First-principles data

bare amorphous InGaZnO4, Si atom (bonded to 3 Cl and Si) of intact adsorbed Si2Cl6, coverage 0.86 per nm²; r²SCAN on r²SCAN+rVV10 geometries (remark: one small patch, and a learned potential made the glass; at best metastable, as a reacted form is lower); Bader charge on Si in the ground state: 1.66 e; Bader charge on Si in the core-hole state, including the charge of the hole: 1.27 e; increase in the adsorbate's Bader electron population with the core hole (an overestimate of the charge transfer): 0.17
amorphous SiO2 with 4.1 OH per nm², reaction O-H* + MoF6 → O-MoF5* + HF at a full inhibitor layer of trimethoxy(propyl)silane (bound by Si(nPr)(OMe)3 + H* → SiC5H13O2* + CH4O; 2.8 per nm²), 1.45 nm² cell, gas at 10 Pa; transition-state theory on r²SCAN+rVV10 (remark: not checked against measurements; one patch of a glass that a learned potential made; the slab has a lower form; with estimated vibrations); log10 A (s⁻¹), reaction from the adsorbed state, 400 °C: 12.4; log10 of the rate constant from the adsorbed state in s⁻¹ at 400 °C: -2.8
hydroxylated monoclinic HfO2(-111), with 2.3 terminal OH and 2.3 bridging OH per nm², Cl atom (bonded to Si; accepting an H bond from O) of intact adsorbed SiCl4, coverage 0.76 per nm²; r²SCAN ΔSCF on r²SCAN+rVV10 geometries (remark: its lab check passed, but had no case like this; at best metastable, as a reacted form is lower); binding energy E$_{b}$ of the chlorine 2p3/2 level with respect to the vacuum level of the surface without adsorbates (calibrated to one measured line): 204.21 eV
beta-Si$_{3}$N$_{4}$, nearest-neighbor P$_{Si}$–H$_{i}$ pair, net spin 1 μB at charge +1 and 0 μB at charge 0; r2SCAN meta-GGA (remark: it has rearranged away from the named sites; one charge is never the lowest (negative U); from an extrapolated curve; such barriers missed their lab check, and real ones can be far lower); Marcus-theory energy barrier to electron capture, initial charge +1: 2.07 eV; classical hole-capture energy barrier from the crossing of the configuration-coordinate curves, initial charge 0: 0.04 eV; Marcus barrier for hole capture in charge state 0: 0.05 eV
bare Ru(0001), HfCl4 adsorbed on a full inhibitor layer of butylphosphonic acid (bound by BuPO3H2 → PC4H10O3* + ½ H2; 5.7 per nm²), 1.57 nm² cell; transition-state theory on rev-vdW-DF2//r²SCAN+rVV10 (remark: not checked against measurements; the reference layer relaxed to a lower form; with estimated vibrations); E$_{a}$(molecular desorption, 250 °C) in the Arrhenius rate law: 0.38 eV; decadic logarithm of the molecular desorption rate constant in s⁻¹ at 150 °C: 12.0; decadic logarithm of the molecular desorption rate constant in s⁻¹ at 250 °C: 12.8
reaction Mo(CH$_{3}$)F$_{5}$* + H* → MoF$_{5}$* + CH$_{4}$* on the Mo(321) surface; rev-vdW-DF2 (remark: this method puts whole depositions too far uphill); ΔE$_{rxn}$ (species adsorbed separately): -0.73 eV
zinc blende GeSi, Zr$_{Ge}$ defect, in the growth that favours it most, with chemical potentials relative to the elements of -1.99 eV for Zr and 0 eV for Ge; r²SCAN with HSE06 band edges (remark: not checked against measurements); defect formation energy ΔH$_{D}$,q (q = 0, E$_{F}$ = E$_{V}$): 4.15 eV; defect formation energy ΔH$_{D}$,q (q = -1, E$_{F}$ = E$_{V}$): 5.57 eV; defect formation energy ΔH$_{D}$,q (q = -2, E$_{F}$ = E$_{V}$): 6.65 eV; defect formation energy ΔH$_{D}$,q (q = -3, E$_{F}$ = E$_{V}$): 8.28 eV; formation energy ΔE$_{f}$ with the Fermi level at the center of the bandgap: 4.15 eV